| crystal | space group | case | theory | result |
|---|---|---|---|---|
| Nd2Ge2O7 | Fd-3m | - | r2SCAN+rVV10 | volume per atom 11.8 A^3/atom |
| CaZn2N2 | P-3m1 | (0001) surface | r²SCAN | specific surface energy 0.93 J/m² |
| CuGaTeS | No. 9 | - | r2SCAN+rVV10 | volume per atom 22.4 A^3/atom |
| KTb3Cu8Si8 | No. 123 | - | r²SCAN | bulk modulus K 110 GPa |
| K3AuO2 | No. 92 | - | HSE | theoretical VBM–CBM gap 3.54 eV |
| Ti3Au4C2 (11-20) surface | No. 164 | slab: large | r²SCAN | ΔE_F* (r2SCAN) -3.03 eV |
| Ti2Nb4Cd4Al2C3 | No. 166 | - | r2SCAN+rVV10 | bulk modulus K 132 GPa |
| Sr2ZnGe2OSe6 | No. 113 | - | r2SCAN+rVV10 | bulk modulus K 44 GPa |